dissociative electron ionisation of an isolated Mo(O$_2$CH)$_2$ molecule into Mo(O$_2$CH)⁺, neutral O$_2$CH and 2 outgoing electrons by B2GP-PLYP-D3(BJ)//ωB97X-D3(BJ) (remark: not checked against measurements) → E$_{th}$ (thermochemical, 0 K) 12.38 eV
the gas-phase dissociative ionization e⁻ + GeH2(NCMe) → GeH2⁺ (as loosely held pieces) + MeCN + 2 e⁻, NCMe: acetonitrile by r²SCAN-D4//ωB97X-D3(BJ) (remark: not checked against measurements) → E$_{th}$ (thermochemical, 0 K) 9.72 eV
the gas-phase dissociative electron attachment e⁻ + ScCp3 → ScCp2 + Cp⁻ by B2GP-PLYP-D3(BJ)//ωB97X-D3(BJ) (remark: not checked against measurements) → E$_{th}$ (thermochemical, 0 K) 1.45 eV
the gas-phase dissociative electron attachment e⁻ + [TaF5]2 → TaF5⁻ + TaF5 by ωB97M-V//ωB97X-D3(BJ) (remark: not checked against measurements) → E$_{th}$ (thermochemical, 0 K) 0.01 eV
gas-phase dissociative ionization e⁻ + Rh(EtCp)2 → Rh(EtCp) + EtCp⁺ + 2 e⁻ by PBE0-D3(BJ)//ωB97X-D3(BJ) (remark: not checked against measurements; a ground state's spin is unsure) → E$_{th}$ (thermochemical, 0 K) 11.60 eV
reaction SiH$_2$FCl(g) + e⁻ → SiHFCl(g) + H⁻(g) by B2GP-PLYP-D3(BJ)//ωB97X-D3(BJ) (remark: not checked against measurements) → E$_{th}$ (thermochemical, 0 K) 3.39 eV
the gas-phase dissociative ionization e⁻ + SiF2(OSiMe3) → SiF2 + OSiMe3⁺ (rearranged) + 2 e⁻ by ωB97M-V//ωB97X-D3(BJ) (remark: not checked against measurements) → E$_{th}$ (thermochemical, 0 K) 9.43 eV
gas-phase ion-pair formation e⁻ + SiCl2(NEt2) → SiCl(NEt2)⁺ + Cl⁻ + e⁻ by r²SCAN-D4//ωB97X-D3(BJ) (remark: not checked against measurements) → E$_{th}$ (thermochemical, 0 K) 7.43 eV
gas-phase dissociative ionization e⁻ + AcOnBu → CH3CH2CH2CHOC(O)CH3 + H⁺ + 2 e⁻, parent molecule: butyl acetate by ωB97M-V//ωB97X-D3(BJ) → E$_{th}$ (thermochemical, 0 K) 17.58 eV
reaction CH$_2$=CF(g) + e⁻ → C$_2$HF(g) + H⁻(g), parent molecule: 1-fluorovinyl radical by ωB97M-V//ωB97X-D3(BJ) (remark: not checked against measurements) → E$_{th}$ (thermochemical, 0 K) 1.39 eV
gas-phase DEA channel P(SH)$_3$ + e⁻ → P(SH)$_2$⁻ + SH by PBE0-D3(BJ)//ωB97X-D3(BJ) (remark: not checked against measurements) → E$_{th}$ (thermochemical, 0 K) 0.95 eV
dissociative electron ionisation of an isolated HfCl$_3$(NiPr$_2$) molecule into HfCl$_3$⁺, neutral NiPr$_2$ and 2 outgoing electrons by r²SCAN-D4//ωB97X-D3(BJ) (remark: not checked against measurements) → E$_{th}$ (thermochemical, 0 K) 11.87 eV
reaction TaI$_5$(g) + e⁻ → TaI$_4$(g) + I⁻(g) by B2GP-PLYP-D3(BJ)//ωB97X-D3(BJ) (remark: not checked against measurements) → E$_{th}$ (thermochemical, 0 K) -0.65 eV
gas-phase dissociative ionization e⁻ + SiH3(OMe) → SiH2(OMe) + H⁺ + 2 e⁻ by PBE0-D3(BJ)//ωB97X-D3(BJ) (remark: not checked against measurements) → E$_{th}$ (thermochemical, 0 K) 17.35 eV
gas-phase dissociative ionization e⁻ + InCpMe → InMe + Cp⁺ + 2 e⁻ by PBE0-D3(BJ)//ωB97X-D3(BJ) (remark: not checked against measurements) → E$_{th}$ (thermochemical, 0 K) 9.45 eV
gas-phase DEA channel Ti(SH)$_4$ + e⁻ → Ti(SH)$_3$⁻ + SH by B2GP-PLYP-D3(BJ)//ωB97X-D3(BJ) (remark: not checked against measurements) → E$_{th}$ (thermochemical, 0 K) 1.63 eV